[r2SCAN] C10H12Cl2AuN4O2 (space group P-1) (remark: doubtful: a missing or small moment may come from starting with too little spin, or none): DOS within ~0.4 eV of E_F = 0.088 states/eV per atom
[PBEsol] tetragonal Cr4BC (space group P4/mbm, #127): DOS within ~0.4 eV of E_F = 0.839 states/eV per atom, G_Hill = 176.3 GPa, E_VRH = 449.4 GPa, elastic constant C11 = 565.6 GPa, elastic constant C12 = 213.6 GPa, elastic constant C13 = 229.4 GPa
[vdW-DF3-opt1] orthorhombic intermetallic Ru5CuAl6 (space group Cmmm, #65): DOS within ~0.4 eV of E_F = 0.562 states/eV per atom
[r2SCAN] BaCaZn2Sn2 (space group Imm2), at 1 GPa: DOS within ~0.4 eV of E_F = 0.246 states/eV per atom
[MS1] monoclinic MoSeTe (space group Pm, #6), -1% (001) biaxial strain: DOS within ~0.4 eV of E_F = 0.264 states/eV per atom
[PBEsol] monoclinic TaVSi6C8 (space group Pm, #6), ε_[100] = +1.5%, uniaxial: DOS within ~0.4 eV of E_F = 0.242 states/eV per atom, spin polarization near the Fermi level = 0.70 %, maximum atom-resolved spin moment = 0.375 Bohr magnetons, strain energy E_s = 2.714 meV atom⁻¹, σ (uniaxial, tension positive) = 5.707 GPa
[vdW-DF-cx] monoclinic Y5Nb2O12 (yttrium niobium oxide) (space group C2/m, #12): DOS within ~0.4 eV of E_F = 0.083 states/eV per atom
[r2SCAN] hexagonal intermetallic YZnPb (space group P6_3/mmc, #194), -1.5% (11-20) biaxial strain: DOS within ~0.4 eV of E_F = 0.167 states/eV per atom, strain energy E_s = 4.354 meV atom⁻¹, mean in-plane stress (negative in compression) = -1.957 GPa
[r2SCAN+D3(BJ)-ATM] VSiC2 (space group P3m1), +0.5% uniaxial strain along [11-20]: DOS within ~0.4 eV of E_F = 0.357 states/eV per atom
[LDA] tetragonal Pd2B (palladium boride) (space group I4/mcm, #140): DOS within ~0.4 eV of E_F = 0.392 states/eV per atom
[r2SCAN+rVV10] trigonal Nb2Re2STe7 (space group P3m1, #156): DOS within ~0.4 eV of E_F = 0.477 states/eV per atom, maximum atom-resolved spin moment = 0.796 Bohr magnetons
[LDA] orthorhombic YMnC2 (yttrium manganese carbide) (space group Cmcm, #63), +−+− spin arrangement: DOS within ~0.4 eV of E_F = 0.653 states/eV per atom, maximum atom-resolved spin moment = 0.692 Bohr magnetons
[r2SCAN] tetragonal intermetallic Fe2Ru9Cu (space group P4/mmm, #123), +1.5% (001) biaxial strain (remark: doubtful): DOS within ~0.4 eV of E_F = 0.998 states/eV per atom, spin polarization near the Fermi level = -6.48 %, maximum atom-resolved spin moment = 2.739 Bohr magnetons, strain energy E_s = 5.890 meV atom⁻¹, mean in-plane stress (negative in compression) = 4.602 GPa
[HSE06] Cu5Al7 (space group Amm2): DOS within ~0.4 eV of E_F = 0.270 states/eV per atom
[BEEF-vdW] orthorhombic intermetallic Fe8InGaAl6 (space group Fmmm, #69), ferromagnetic order: DOS within ~0.4 eV of E_F = 1.122 states/eV per atom, spin polarization near the Fermi level = -62.72 %, maximum atom-resolved spin moment = 0.850 Bohr magnetons
[AM05] orthorhombic Fe2TlTe3 (iron thallium telluride) (space group Cmcm, #63), AFM ↑↑↓↓: DOS within ~0.4 eV of E_F = 0.745 states/eV per atom, maximum atom-resolved spin moment = 1.920 Bohr magnetons, relative energy ΔE (FM start = 0) = -13.09 meV per Fe atom
[WC] orthorhombic intermetallic NbIr (space group Pmma, #51): DOS within ~0.4 eV of E_F = 0.866 states/eV per atom
[HSE06] trigonal NbSi7C8 (space group P3m1, #156): DOS within ~0.4 eV of E_F = 0.095 states/eV per atom
[r2SCAN] monoclinic intermetallic Mn3Pt5 (space group P2/m, #10), +1% (001) biaxial strain, out-of-plane dimension fixed: DOS within ~0.4 eV of E_F = 0.517 states/eV per atom, maximum atom-resolved spin moment = 4.006 Bohr magnetons
[HSEsol] Fe2Co2Pd4As3P (space group Fmm2): DOS within ~0.4 eV of E_F = 0.383 states/eV per atom
[r2SCAN+D4] AlB2As3 (space group P63mc), on the lattice of AlB2P3: DOS within ~0.4 eV of E_F = 0.103 states/eV per atom
[WC] Ta2MnPt9 (space group P4/mmm): DOS within ~0.4 eV of E_F = 0.410 states/eV per atom, spin polarization near the Fermi level = -2.89 %, maximum atom-resolved spin moment = 4.169 Bohr magnetons
[r2SCAN] tetragonal intermetallic Rh4AuMg3 (space group I4_1/amd, #141): DOS within ~0.4 eV of E_F = 0.807 states/eV per atom
[HSE06] trigonal W2Sn3S6Se4 (space group P3m1, #156): DOS within ~0.4 eV of E_F = 0.142 states/eV per atom